ZrTiPd2Si2 (P-4m2) by Hartree-Fock => maximum phonon frequency at Γ (simulation cell) 352.3 1/cm
Tl4InP3S3 (Pmm2, no. 25) by r2SCAN => maximum phonon frequency at Γ (simulation cell) 330.6 1/cm, mixing energy relative to In5P3S3 and Tl5P3S3 in the Pmm2 structure 12.36 meV atom⁻¹
Fr2Li3Br5 (C2/m, no. 12) by PBEsol => maximum phonon frequency at Γ (simulation cell) 340.8 1/cm, directionally averaged hole effective mass (harmonic mean) 1.135 mₑ
CsLi3Cl4 (Cmmm) by PBEsol => maximum phonon frequency at Γ (simulation cell) 311.3 1/cm
Fr2LuAgI5Br (I4mm, no. 107) by PET-MAD-S 1.6 (machine-learned potential) => maximum phonon frequency at Γ (simulation cell) 157.6 1/cm, mixing energy relative to Fr2LuAgBr6 and Fr2LuAgI6 in the Fm-3m structure 3.767 meV atom⁻¹
Mg2NiO3 (Immm, no. 71), uniaxially strained by -1% along [100] by rigid-ion Morse (force field) => maximum phonon frequency at Γ (simulation cell) 706.6 1/cm, strain energy Es 0.801 meV atom⁻¹, uniaxial normal stress (compression negative) -2.745 GPa
Ge (Ia-3) by PET-OMat-S (machine-learned potential) => maximum phonon frequency at Γ (simulation cell) 242.5 1/cm
CoPtSi4 (P4/mmm, no. 123) by PET-OMat-S (machine-learned potential) => maximum phonon frequency at Γ (simulation cell) 410.9 1/cm
ordered RhClI0.5Br1.5 (P1, no. 1) by HSE06+D3 => maximum phonon frequency at Γ (simulation cell) 308.8 1/cm, mixing energy relative to RhClI2 and RhClBr2 in the C2/m structure 3.265 meV atom⁻¹
germanium ditelluride (GeTe2) (Pbcn, no. 60) by HSE06 => maximum phonon frequency at Γ (simulation cell) 173.6 1/cm
GdCo2Si2 (I4/mmm, no. 139) by PET-OMat-S (machine-learned potential) => maximum phonon frequency at Γ (simulation cell) 383.4 1/cm
K2CaCdBi2 (P-4m2, no. 115) by HSE06 => maximum phonon frequency at Γ (simulation cell) 193.8 1/cm
K2SrCd2S4 (C2/m, no. 12) by r2SCAN => maximum phonon frequency at Γ (simulation cell) 299.5 1/cm
Zn2Hg2Se2STe (Pm) by r2SCAN => maximum phonon frequency at Γ (simulation cell) 251.9 1/cm, mixing energy relative to Hg4Se2STe and Zn4Se2STe in the Pm structure 8.475 meV atom⁻¹
Sr2BiBr (R-3m, no. 166) by PET-OMat-S (machine-learned potential) => maximum phonon frequency at Γ (simulation cell) 123.8 1/cm
Sr2CdB2O6 (C2/m) by r2SCAN => maximum phonon frequency at Γ (simulation cell) 1267 1/cm
indium(II) selenide (InSe) (I4/mcm, no. 140) by r2SCAN => maximum phonon frequency at Γ (simulation cell) 233.9 1/cm
ordered Ba0.5Sr0.5O (P4/mmm, no. 123) by PBEsol => maximum phonon frequency at Γ (simulation cell) 370.1 1/cm
LiAg3TiSe2S2 (Cmm2, no. 35) by SevenNet-0+D3(BJ) (machine-learned potential) => maximum phonon frequency at Γ (simulation cell) 362.7 1/cm
defect stannite zinc selenogallate (I-42m, no. 121) by r2SCAN => maximum phonon frequency at Γ (simulation cell) 271.5 1/cm
MgBiSbF12 (P1, no. 1) by r2SCAN+D3(BJ) => maximum phonon frequency at Γ (simulation cell) 693.4 1/cm, mixing energy relative to MgBi2F12 and MgSb2F12 in the P-1 structure 0.449 meV atom⁻¹
ordered LaOBr0.5I0.5 (P4mm, no. 99) by r2SCAN+D3(BJ) => maximum phonon frequency at Γ (simulation cell) 527.6 1/cm
Cs2ZrBr5Cl (Cm, no. 8) by r2SCAN => maximum phonon frequency at Γ (simulation cell) 292.4 1/cm, mixing energy relative to Cs2ZrCl6 and Cs2ZrBr6 in the P-3m1 structure 2.181 meV atom⁻¹
ordered ScClI0.5Br1.5 (P1, no. 1) by HSE06+D3 => maximum phonon frequency at Γ (simulation cell) 325.4 1/cm, mixing energy relative to ScClI2 and ScClBr2 in the C2/m structure 3.486 meV atom⁻¹